Computed values

According to r²SCAN, tetragonal Mg2SiGeAs4 (I-4) has an effective mass of electrons of 0.52 m₀. At the r²SCAN level, monoclinic Cs2SrZn2Se4 (C2/m) shows an effective mass of electrons of 0.26 m₀. At the HISS level, tetragonal AgAuIn2Se4 (I-4) shows an effective mass of electrons of 0.08 m₀. According to TASK, rhombohedral Zn2Ga2O5 (R3m) has an effective mass of electrons of 0.28 m₀. According to r²SCAN, rhombohedral Cd2Mg5O7 (R3m) has an effective mass of electrons of 0.44 m₀. According to TM, trigonal Sc2O2S (P-3m1) has an effective mass of electrons of 0.82 m₀. At the r2SCAN+D3(BJ) level, trigonal ZrAs2O6F2 (P-3m1) shows an effective mass of electrons of 0.66 m₀. At the HLE17 level, cubic NaRbKSb (F-43m) shows an effective mass of electrons of 0.12 m₀. According to r2SCAN+D3(BJ), rhombohedral CdHg3ZnS5 (R3m) has an effective mass of electrons of 0.06 m₀. At the r2SCAN+D4 level, tetragonal AgZn2AlS4 (I-42m) shows an effective mass of electrons of 0.22 m₀. According to LDA, tetragonal Fr2K2OBrCl (I4mm) has an effective mass of electrons of 0.30 m₀. At the r²SCAN level, rhombohedral SrInGaSnO6 (R3) shows an effective mass of electrons of 0.25 m₀. At the r2SCAN+D3(BJ)-ATM level, trigonal KPdO6Br (P312) (remark: doubtful) shows an effective mass of electrons of 2.27 m₀. At the r2SCAN+D3(BJ) level, rhombohedral Rb3AlGa2Bi3H3 (R3) shows an effective mass of electrons of 0.03 m₀. According to SCAN+rVV10, orthorhombic YInO3 (Pna2_1) has an effective mass of electrons of 0.38 m₀. At the mTASK level, rhombohedral RbTlBa2Cl6 (R3) shows an effective mass of electrons of 1.88 m₀. At the PBEsol level, monoclinic In3AsS3 (Cm) (remark: doubtful: the gap is so narrow that the bands may be inverted) shows an effective mass of electrons of 0.09 m₀. According to r2SCAN+D3(BJ), Li2CdSiS2Te2 (Fmm2) (remark: doubtful) has an effective mass of electrons of 0.29 m₀. At the PBEsol+SOC level, hexagonal YTeH (P-6m2) (remark: doubtful) shows an effective mass of electrons of 0.32 m₀. At the LDA level, cubic Ti4IrRh3Sb4 (P-43m) shows an effective mass of electrons of 0.63 m₀. At the LDA+U level, trigonal Cd2Al2Se3Te2 (P-3m1) shows an effective mass of electrons of 0.29 m₀. At the GFN1-xTB (tight binding) level, BeAg2IBr3 (Cm) shows an effective mass of electrons of 0.49 m₀. At the HISS level, rhombohedral CdBe6S7 (R3m) shows an effective mass of electrons of 0.39 m₀. At the LDA level, tetragonal Ba4Sr2ZrO8 (I4/mmm) shows an effective mass of electrons of 0.58 m₀. At the HSE06 level, Ba2AuO2F (R-3m) shows an effective mass of electrons of 0.70 m₀. According to HSE06, tetragonal CdHfN2 (I-42d) has an effective mass of electrons of 0.46 m₀. According to r²SCAN, cubic Sc4Rh4Te3S (P-43m) has an effective mass of electrons of 0.16 m₀. At the r²SCAN level, Au2SiS3 (Cmc21) shows an effective mass of electrons of 0.51 m₀. According to TASK, BaMgTe2 (Pnma) has an effective mass of electrons of 0.48 m₀. At the vdW-DF3-opt2 level, tetragonal Rb2SF4Br2 (I4/mmm) (remark: doubtful) shows an effective mass of electrons of 0.39 m₀. According to PBEsol, YAuSSe (Cmm2) (remark: doubtful: the gap is so narrow that the bands may be inverted) has an effective mass of electrons of 0.18 m₀. According to HSE06, rhombohedral NaPt2Se3 (R-3m) has an effective mass of electrons of 0.32 m₀.